First-principles data

Co4 Cu2 Ni1(11-20) [R3m, No. 160] (6.1 Å slab) was studied in GGA-PBEsol, where its near-Fermi-level density of states (DOS, window half-width ≈ 0.2 eV) equals 1.051 states/eV per atom, its spin polarisation in the vicinity of the Fermi level equals -68.67 % and its maximum local spin moment equals 1.903 μB. Mo1 Si2 Ta3 [Fmm2, No. 42] was studied in optB88-vdW, where its near-Fermi-level density of states (DOS, window half-width ≈ 0.4 eV) equals 0.704 states/eV per atom. As2 Cd2 P1 Sb1 Si2 [C2, No. 5] was studied in HSE, where its volume per atom equals 25 A^3/atom. Rb2K2OBr2 [I4/mmm] was studied in r²SCAN (remark: doubtful), where its hole effective mass (harmonic mean over directions) equals 1.661 m₀. A neutral Fe antisite on the B site (site 1 of 2) in Fe2B2O5 (iron(II) pyroborate) [P-1, No. 2] (vs. pure elements, 36 atoms/cell) was studied in GGA-PBEsol, where its ΔEf equals 4.8 eV. Within r²SCAN, Au2 Ba5 O8 [I4/mmm, No. 139] is found to have a calculated electronic band gap of 1.6 eV. Within HISS, a sheet of CaSn2O3 [Pnma] (2 layers) is found to have a calculated electronic band gap of 2.7 eV. An isolated sheet of NiC4N2H8O4 [C2/m, No. 12] (1L) was studied in PBEsol+U+SOC, where its maximum local spin moment equals 1.777 μB and its maximum absolute m_orb over all atomic sites equals 0.167 μB. TaCu2Zn3 [P4/mmm] was studied in HSE, where its calculated electronic band gap equals 0.0 eV. Within MACE-MPA-0 (machine-learned potential), As2 Ca3 P1 [P-62m, No. 189] is found to have a formation energy from the elements of -1.1 eV atom⁻¹. Within r²SCAN, Au2 Ga1 Sr1 [P6_3/mmc, No. 194] is found to have a calculated electronic band gap of 0.0 eV. Gd1 O3 V1(001) [Pnma, No. 62] (5.3 Å slab) was studied in HSE (remark: not the ground state), where its ionisation energy equals 4.3 eV. A neutral Se antisite on the S site (site 2 of 2) in Mo3 S4 Se4 W1 [P-6m2, No. 187] (supercell of 36 atoms) was studied in HSE06+D3, where its calculated width of the largest electronic gap close to EF equals 1.284 eV and its calculated E_gap (HOMO-LUMO) equals 1.284 eV. Within r²SCAN, Ni1 S4 V2 [C2/m, No. 12] is found to have a lattice parameter a of 12.15 Å, a b-axis length of 3.232 Å, a lattice parameter c of 5.839 Å, a density of 4.654 g/cm³, an average nearest-neighbor distance of 2.316 Å and a β (conventional cell) of 116.0 degrees. A (010)-oriented surface of Sc2S3 (discandium trisulfide) [C2/c, No. 15] (21.7 Å slab) was studied in optB86b-vdW, where its ionisation energy equals 5.8 eV. Within mTASK, Cl incorporated on the O sublattice (site 3 of 5) in Pb2ScTaO6 (lead scandium tantalum oxide) [Pmm2, No. 25] (dopant: Cl, 8.33%) (remark: doubtful) is found to have a total magnetic moment per cell of 0.962 μB and a maximum local spin moment of 0.467 μB. A neutral Zr antisite on the Si site (next to 6 Sc and 3 Zr) in Sc1 Si1 Zr1 [P-62m, No. 189] (vs. pure elements, 27 atoms/cell) was studied in PET-OMat-S (machine-learned potential), where its ΔEf equals 3.4 eV. alpha-Sr2VO4 [I4/mmm, No. 139] was studied in r2SCAN-L, where its near-Fermi-level density of states (DOS, window half-width ≈ 0.4 eV) equals 0.284 states/eV per atom, its spin polarisation in the vicinity of the Fermi level equals 88.86 % and its maximum local spin moment equals 0.936 μB. Ag3ScAl2O6 [C2/m] was studied in HSE06+BSE, where its reflectance at 589 nm equals 18.57 % and its real refractive index (589 nm) equals 2.515. AcScO3 [R-3c] was studied in r²SCAN, where its lattice parameter a equals 5.843 Å and its lattice parameter c equals 14.06 Å. Within GGA-PBEsol, a neutral W vacancy (next to 4 Ti and 4 W) in Ta1 Ti1 W2 [F-43m, No. 216] (vs. pure elements, 32 atoms/cell) is found to have a ΔEf of 3.7 eV. Cu1 Ni2 S2 Te4 [Cm, No. 8] was studied in PBEsol+DMFT, where its largest persistent d-electron local moment in the paramagnet equals 0.066 μB, its maximum equal-time d-shell moment equals 1.038 μB and its quasiparticle mass renormalization equals 1.081. Pd2SiGe5P4 [P1] was studied in GGA-PBEsol, where its calculated electronic band gap equals 0.0 eV. In substituting for Ga (site 2 of 3) in Ga2AlSb3 [Pmm2] (1 in 8) was studied in N12, where its substitutional energy equals 0.3 eV. Within PET-OMAD-S (machine-learned potential), the (010) surface of Sr2HfTe4 [Pbam] (13.1 Å film) is found to have a surface energy of 0.5 J/m². Within DFT-LDA, an isolated sheet of ordered HfS1.5Se0.5 [P2_1/m, No. 11] (2-layer) is found to have an ionisation energy of 6.2 eV. As2 Os3 [P-3m1, No. 164] was studied in r2SCAN+SOC, where its calculated electronic band gap equals 0.0 eV. Within HSE, Sc3 Se1(001) [Cmcm, No. 63] (16.9 Å slab) is found to have a vacuum work function of 3.1 eV. Within PBEsol+D3(BJ), S (elemental sulfur) [P3_2, No. 145] is found to have a calculated width of the largest electronic gap close to EF of 1.895 eV and a calculated E_gap (HOMO-LUMO) of 1.895 eV. As measured, S (orthorhombic, Fddd) has a band gap of 2.6 eV. Within r²SCAN, F4 Fr5 H1(100) [I4/m, No. 87] (9.7 Å slab) is found to have a surface energy of 0.2 J/m². Within GGA-PBEsol, Re incorporated on the Cu sublattice in Ba2 Cu1 O3 [Immm, No. 71] (sublattice concentration 1/5) is found to have a near-Fermi-level density of states (DOS, window half-width ≈ 0.4 eV) of 0.220 states/eV per atom, a spin polarisation in the vicinity of the Fermi level of 23.45 %, a total magnetic moment per cell of 1.021 μB and a maximum local spin moment of 0.427 μB. A neutral Pb antisite on the Br site in Br6 Ge1 Pb2 [P-31m, No. 162] (vs. pure elements, 27 atoms/cell) was studied in PET-OMAD-S (machine-learned potential) (remark: doubtful: it includes the strain energy of another functional's geometry), where its ΔEf equals 3.1 eV.